Simulation summary

| compound | space group | case | functional | remark | result |
|---|---|---|---|---|---|
| HfZrO4 | Cmmm | Br substituting for O, occupying the 4g lattice site, whose first shell has 1 hafnium and 2 zirconium atoms at 2.10 Å on average, with atoms taken from and returned to the pure elements | HSE06 | a lower state may be missing; not checked against measurements | defect formation energy at mid-gap 4.81 eV; thermodynamically stable charge state at EF = E_VBM + Eg/2 1 e; formation energy (charge +1, Fermi level at VBM) 2.15 eV; formation energy (charge 0, Fermi level at VBM) 7.13 eV; formation energy (charge -1, Fermi level at VBM) 12.13 eV |
| zinc-blende CdS | - | N at an interstitial site, Δμi = 0 for all elements, relative to the elemental phases | HSE06 | a lower state may be missing; not checked against measurements | defect formation energy at mid-gap 3.46 eV; thermodynamically stable charge state at EF = E_VBM + Eg/2 1 e; formation energy (charge +1, Fermi level at VBM) 2.41 eV; formation energy (charge 0, Fermi level at VBM) 3.83 eV |
| cubic Sc2O3 | - | C at an interstitial site, Δμi = 0 for all elements, relative to the elemental phases | rev-vdW-DF2 with HSE06 band edges | a lower state may be missing; not checked against measurements | defect formation energy at mid-gap 4.83 eV; thermodynamically stable charge state at EF = E_VBM + Eg/2 2 e |
| In4AsP3 | P-43m | O at an interstitial site, ordered structure, atoms exchanged with the bulk elements | rev-vdW-DF2 with HSE06 band edges | a lower state may be missing; not checked against measurements | defect formation energy at mid-gap -1.31 eV; thermodynamically stable charge state at EF = E_VBM + Eg/2 0.00 e |